DFT results

crystal  symmetry  method  remark  E_mix (ref. Zr2HfTaC2N2 and Mo2HfTaC2N2, both C2/m) [meV per atom]
ZrMoHfTaC2N2  C2/m  PET-MAD-S 1.6 (machine-learned potential)  doubtful: the cell and its end members may not have kept one structure  -33.66
Zr3MoHf2Ta2C4N4  C2/m, monoclinic  GGA-PBEsol  doubtful: the cell and its end members may not have kept one structure  -23.71